- BaAg2SiSe2S2 (space group C2, monoclinic): r2SCAN+rVV10 E_f -1.0 eV atom⁻¹
- Cs2Sm2USe6 (cesium samarium uranium selenide) (space group C2/m, monoclinic): r2SCAN+rVV10 E_f -1.9 eV atom⁻¹
- C12H8O4 (space group C2/c): r2SCAN+rVV10 E_f -0.4 eV atom⁻¹
- Ti2RhGa3 (space group P63/mmc): DFT (r2SCAN) E_f -0.6 eV atom⁻¹
- C2O2Cl2 (space group Pbca, orthorhombic): r2SCAN+rVV10 E_f -0.7 eV atom⁻¹
- TiNi4As2 (titanium nickel arsenide) (space group P42/mnm, tetragonal): DFT (r2SCAN) E_f -0.4 eV atom⁻¹
- Rb2MnNp3S8 (rubidium manganese neptunium sulfide) (space group R3m, rhombohedral): r2SCAN+rVV10 E_f -1.6 eV atom⁻¹
- Mo4(P4O13)(PO4)(P2O7) (space group P-1, triclinic): r2SCAN+U E_f -2.3 eV atom⁻¹
- Y2V4Fe3C3 (space group C2/c): DFT (r2SCAN) E_f -0.3 eV atom⁻¹
- La2Sc2Pt2O (lanthanum scandium platinum oxide) (space group I4/mmm, tetragonal): DFT (r2SCAN) E_f -1.7 eV atom⁻¹
- intermetallic Ba3Cu2Au4 (space group C2/m, monoclinic): DFT (r2SCAN) E_f -0.6 eV atom⁻¹
- intermetallic TiCoIn (space group Cmcm, orthorhombic): DFT (r2SCAN) E_f -0.2 eV atom⁻¹
- intermetallic Ni3Ir (space group R-3m, rhombohedral): DFT (r2SCAN) E_f 0.1 eV atom⁻¹
- Na(O2)F2 (space group P-1): r2SCAN+rVV10 E_f -1.2 eV atom⁻¹
- Pb6B10O21 (space group P-1, triclinic): DFT (r2SCAN) E_f -2.2 eV atom⁻¹
- Fe3Ni6Ge (iron nickel germanide) (space group P21/m, monoclinic): DFT (r2SCAN) E_f -0.1 eV atom⁻¹